DFT results

When a free-standing (001) film of 6 cation layers cut from polar orthorhombic (Pca21) ZrO2 (polar axis c, with 2 × (O replaced by NH) on each face per 27 Å² cell, faces named by its polarization as cut) is calculated with r²SCAN+rVV10 (remark: not checked against measurements; the film left that phase as it relaxed, and what it became depends on the search), the spacing between cation layers 1 and 2 (counted from the polarization's positive face) is 2.518 Å, the spacing between cation layers 2 and 3 (counted from the polarization's positive face) is 2.620 Å, the spacing between cation layers 3 and 4 (counted from the polarization's positive face) is 2.620 Å, the spacing between cation layers 4 and 5 (counted from the polarization's positive face) is 2.621 Å and the spacing between cation layers 5 and 6 (counted from the polarization's positive face) is 2.518 Å.